Simulation summary

crystal, space group, system, theory, result
BaSbAsO6, P312, pressurized to 16 GPa, DFT-r2SCAN, lowest optical phonon at the zone centre (negative if imaginary) 109.0 cm⁻¹
LiYSe2, R-3m, -, DFT-PBEsol, volume 22.2 Å³/atom
K2CaZrS4, P2/m, -, DFT-r2SCAN, volume 24.8 Å³/atom
SrAu2GeS2Se2, C2, -, DFT-HSE06, computed band gap 1.95 eV